## clean (111) facet of Cu, HfCl4 adsorbed on a full inhibitor layer of 1,2-ethanedithiol (bound by ethanedithiol → C2H5S2* + ½ H2; 6.1 per nm²), cell footprint 1.48 nm², gas pressure set to 10 Pa
transition-state theory on optB88-vdW//r²SCAN+rVV10 results
remark: not checked against measurements; with estimated vibrations
lg θeq for molecular adsorption at 250 °C, with no reactions considered: -5.4

## m-HfO2(-111) with surface hydroxyls present as bridging OH (2.3 nm⁻²) and terminal OH (2.3 nm⁻²), Mo(CO)6 adsorbed, cell footprint 1.31 nm², gas pressure set to 10 Pa
transition-state theory on ωB97M-V//r²SCAN+rVV10 results
remark: not checked against measurements
lg θeq for molecular adsorption at 250 °C, with no reactions considered: -5.3